Calculated properties

Formula; Symmetry; System; Functional; Remark; Result
amorphous mixed oxide of indium, gallium and zinc in the atomic proportions 1:1:4; -; "13 O atoms (those within 4 Å of the defect) at an O vacancy holding one H (charge +1; as H on metal; the missing O was bonded to 4 Zn; nearest metals Zn at 2.1 Å, Zn at 2.3 Å, Zn at 2.4 Å, Zn at 2.6 Å and Zn at 3.3 Å)"; r²SCAN; "not checked against measurements; a learned potential made the glass; includes a lasting rearrangement of the glass; without the cell's charged background, about 0.2 eV higher per unit of positive charge"; initial-state contribution to the mean oxygen 1s binding-energy shift from the same atoms in the absence of the defect 0.20 eV
tetragonal (P42/nmc) ZrO2 doped with 6.25 at.% Ti (cation basis); -; in-plane lattice fixed to the polar phase's (001) plane at +1% biaxial strain, most stable orientation of this phase, one Zr30Ti2O64 special quasirandom structure; r²SCAN+rVV10; the tetragonal cell is distorted, and is tetragonal only on average; "effective coordination number around Ti 4.4; average first-shell bond length of Ti 1.898 Å; effective coordination number around Zr 6.2; average first-shell bond length of Zr 2.136 Å; effective coordination number around O 3.0; average first-shell bond length of O 2.118 Å"
zirconium monocarbide; Fm-3m; Cu diffusion by exchange with a vacancy, on the Zr sublattice, in a pair with one Zr vacancy; optB86b-vdW on r²SCAN geometries; not checked against measurements; solute–vacancy binding energy (positive = attractive) 3.36 eV
FeSi-type ruthenium monosilicide; P213; substitutional S impurity at the Si site; HSE; "an unsure finite-size correction; spin-orbit coupling matters here, and is left out; a less sure level; this method missed its lab check"; "(+2/+1) level relative to the valence band maximum 0.39 eV; (+2/+1) level's depth below the conduction band minimum 0.36 eV"
3C-SiC; F-43m; vacancy of C next to a vacancy of Si, 3C polytype, charge -1, spin 1/2, about Cs symmetry, nucleus: Si with 4 C at 1.83 to 1.91 Å, 1.83 Å from the atom with the most spin; DD-PBE0 on HSE06 geometries; -; site spin magnetisation (Voronoi-cell integration) 0.007 electrons
an extra Cu atom in amorphous SiO2 of low density; -; charge +1, mean over cells; HSE06 on r²SCAN geometries; "not checked against measurements; the glass is a bond-switching model"; E_m (10 Å, from lowest-energy site) 0.81 eV
adsorbed CHOH on the Ni-terminated (100) surface of δ-Ni2Si (axis convention b < a < c); -; -; rev-vdW-DF2; -; "sum of net atomic Bader charges over the adsorbate -0.57 e; adsorption-induced work function change at a coverage of one adsorbate per 1.05 nm² 0.04 eV; highest harmonic vibrational frequency of the adsorbate 3383 1/cm"
the reaction Mo(CH3C(CH2)(CH3)N)((CH3)3CN)(N(CH3)2)2* → Mo((CH3)3CN)(N(CH3)2)2* + CH3C(CH2)(CH3)N* on Si-terminated tetragonal MoSi2(112); -; -; RPBE//rev-vdW-DF2; "this method puts whole depositions too far uphill; the surface itself rearranges"; ΔE of reaction with adsorbates at infinite separation -1.53 eV
low-density amorphous SiO2; -; one H2O molecule; rev-vdW-DF2 on r²SCAN+rVV10 geometries; "not checked against measurements; the glass is a bond-switching model; in some cells what the saddle joins is unconfirmed, or a lower path may be missing, or the top is approximate, as no saddle converged, or one of the path's saddles is unconfirmed, so the barrier may be too low"; "median permeation barrier over 5 cells (highest point on the lowest-barrier path through the glass, relative to the free gas) -0.22 eV; overall diffusion barrier along the optimal minimum-energy path (MEP) through the glass, referenced to the lowest-energy site (5-cell median) 0.24 eV"
monoclinic hafnia; P21/c; complex formed by H in an interstitial position and a substitutional Sn impurity at the Hf site, charge +1, C1 symmetry, local vibrational mode: the 2nd highest of 2, a bend or wag of H across its bond to O; RPBE at r²SCAN's lattice; -; harmonic wavenumber ν̃ 943 1/cm
amorphous indium gallium oxide with an atomic In:Ga ratio of 1:1; -; "O atom (bonded to 1 In and 2 Ga; 2.71 Å from the defect) at an O vacancy (charge +2; the missing O was bonded to 2 In and 1 Ga; nearest metals In at 2.1 Å, Ga at 2.5 Å, In at 2.6 Å, In at 3.2 Å and In at 3.3 Å)"; r²SCAN; "such values missed their lab check; a learned potential made the glass; includes a lasting rearrangement of the glass"; "¹⁷O C_Q 4.98 MHz; asymmetry η_Q of the quadrupole coupling tensor 0.20"
Cd3In; Pm-3m; -; GGA-PBEsol; "not checked against measurements; the lattice has imaginary phonons at 295 K in one or more functionals"; square of the Drude plasma energy, (ħω_p)² 89.9 eV²
gaseous CS2; -; name: carbon disulfide; binary-encounter-Bethe (BEB) theory on Hartree-Fock orbitals with an ωB97M-V threshold; not checked against measurements; "10 eV total electron ionisation (EI) cross-section 0.00492 Å²; 12 eV total electron ionisation (EI) cross-section 0.713 Å²; 15 eV total electron ionisation (EI) cross-section 1.77 Å²; 20 eV total electron ionisation (EI) cross-section 3.79 Å²; 30 eV total electron ionisation (EI) cross-section 6.36 Å²; 50 eV total electron ionisation (EI) cross-section 8.19 Å²"
amorphous mixed oxide of indium, gallium and zinc in the atomic proportions 5:1:3; -; "O atom (of a hydroxyl; neighbours In at 2.18 Å (which has 6 O), Zn at 2.20 Å (6 O), In at 2.25 Å (6 O); H at 0.978 Å; 0.98 Å from the defect) at interstitial H (charge +1; as a hydroxyl; nearest metals In at 2.6 Å, Zn at 2.6 Å, In at 2.6 Å, In at 2.6 Å and In at 2.7 Å)"; r²SCAN; "such values missed their lab check; a learned potential made the glass"; "¹⁷O C_Q -5.01 MHz; asymmetry η_Q of the quadrupole coupling tensor 0.16"
hcp zinc; -; -; r²SCAN; not checked against measurements; "Zn s contribution to the projected density of states at the Fermi level 22 %; Zn p contribution to the projected density of states at the Fermi level 76 %; Zn d-state weight in the summed PDOS at E_F 2 %"
amorphous mixed oxide of indium, gallium and zinc in the atomic proportions 2:2:1; -; "O atom (of a hydroxyl; neighbours In at 2.22 Å (which has 5 O), In at 2.28 Å (6 O), In at 2.42 Å (5 O); H at 0.973 Å; 0.97 Å from the defect) at interstitial H (charge +1; as a hydroxyl; nearest metals In at 2.6 Å, In at 2.8 Å, In at 2.9 Å, In at 3.0 Å and Ga at 3.1 Å)"; LAK with a full core hole on r²SCAN geometries; "such values missed their lab check; a learned potential made the glass"; "O K-edge onset energy relative to that of the same atom in the defect-free cell 2.14 eV; O K-edge XANES centroid shift (same atom, with defect minus without) 0.81 eV"
SiMe3(NHSiMe3) adsorbed on bare monoclinic WO3(001); -; coverage 0.92 per nm², intact; HSE06-D3//r²SCAN+rVV10; "not checked against measurements; the gap nearly closes, so it's sensitive to the cell and method; at best metastable, as a reacted form is lower in r2SCAN+rVV10"; binding energy to the surface (negative if bound) -1.19 eV
gas-phase reaction AlH2(Me-amd) → AlH2(CH3NC(CH3)NCH2) + H; -; Me-amd: N,N'-dimethylacetamidinate; rev-vdW-DF2//PBE0-D3(BJ); not checked against measurements; reaction enthalpy at 298 K 351.4 kJ mol⁻¹
reaction Ge(OH)2(g) + e⁻ → Ge(OH)(g) + OH⁻(g); -; -; CCSD(T)//ωB97X-D3(BJ); not checked against measurements; thermochemical reaction threshold ΔE(0 K) 2.79 eV
reactant complex of the gas-phase protolysis Ir(EtCp)(cod) + HCl → Ir(cod)Cl + EtCpH; -; "singlet; EtCpH: 1-ethylcyclopentadiene, cod: 1,5-cyclooctadiene"; PW6B95-D3(BJ)//ωB97X-D3(BJ); not checked against measurements; relative enthalpy ΔH at 298 K (isolated reactants taken as zero) -31.1 kJ mol⁻¹
Ga in place of one Nb atom 2.2 Å below the Nb(110) surface; -; -; RPBE on rescaled rev-vdW-DF2 geometries; the same calculation in rev-vdW-DF2 missed its lab check on pure metals; "energy change on replacing one niobium atom with gallium drawn from gaseous GaH3 less 3/2 H2, the removed atom going to solid niobium -1.47 eV; seg. energy (ref. like site at depth 4.6 Å, negative favors this site) 0.36 eV"
gas-phase reaction CH2CHCHCH2 → CH2CHCCH2 + H; -; -; CCSD(T)//PBE0-D3(BJ); -; reaction enthalpy at 298 K 423.4 kJ mol⁻¹
gas-phase ligand-exchange reaction MoOCl3 + SiH(CH3)3 → MoH(O)Cl2 + SiCl(CH3)3; -; -; PW6B95-D3(BJ)//ωB97X-D3(BJ); not checked against measurements; enthalpy of reaction at 298 K -22.3 kJ mol⁻¹
La + Au system (two neutral atoms in free space); -; putative electronic ground state; scalar-relativistic r²SCAN; -; "E(next) − E(lowest) for the electron configurations found at R = 1.8 Å 0.11 eV; E(next) − E(lowest) for the electron configurations found at R = 2 Å 0.16 eV; E(next) − E(lowest) for the electron configurations found at R = 2.2 Å 0.01 eV; E(next) − E(lowest) for the electron configurations found at R = 2.4 Å 0.16 eV"